Calculated properties

| compound | symmetry | theory | birefringence | n |
|---|---|---|---|---|
| ZnTi3O7 | R3 | r2SCANh, of the electrons alone, at long wavelengths | 0.210 | 2.250 |
| TiSnF6 | P1 | r2SCAN, of the electrons alone, at long wavelengths | 0.100 | 1.701 |